Q: What does HISS give for Ca2Mg3Pd2 [C2/m] ((001) plane strained biaxially by +2%)?
A: The density of electronic states g(E) within roughly 0.2 eV on either side of the Fermi level is 0.401 states/eV per atom, the strain energy is 3.584 meV per atom and the mean in-plane normal stress in the tension-positive convention is 1.264 GPa.

Task: estimate the PBEsol+SOC result for Sc2NbZn [P4/mmm] ((100) plane strained biaxially by -2.4%).
Answer: density of electronic states g(E) within roughly 0.2 eV on either side of the Fermi level 0.927 states/eV per atom and average band velocity magnitude at EF 2.946 10⁵ m/s